Computed values

r2SCAN, with a core hole run on CsAu3 (space group P6/mmm), element: Au finished: average Au 4f7/2 binding energy (core-hole method) = 84.03 eV, range of Au 4f7/2 core-level binding energies across sites = 0.00 eV
r2SCAN, with a core hole run on orthorhombic TmAu3 (space group Pmmn, No. 59) finished: average Au 4f7/2 binding energy (core-hole method) = 84.42 eV, range of Au 4f7/2 core-level binding energies across sites = 0.05 eV
r2SCAN, with a core hole run on Au3In (space group Pmmn), element: Au finished: average Au 4f7/2 binding energy (core-hole method) = 84.31 eV, range of Au 4f7/2 core-level binding energies across sites = 0.02 eV
r2SCAN, with a core hole run on tetragonal ScAu4 (space group I4/m, No. 87), element: Au finished: average Au 4f7/2 binding energy (core-hole method) = 84.36 eV, range of Au 4f7/2 core-level binding energies across sites = 0.00 eV
r2SCAN, with a core hole run on hexagonal RbAu3 (space group P6/mmm, No. 191), element: Au finished: average Au 4f7/2 binding energy (core-hole method) = 83.88 eV, range of Au 4f7/2 core-level binding energies across sites = 0.00 eV
r2SCAN, with a core hole run on KAu4 (space group I4/mmm), element: Au finished: average Au 4f7/2 binding energy (core-hole method) = 83.47 eV, range of Au 4f7/2 core-level binding energies across sites = 0.00 eV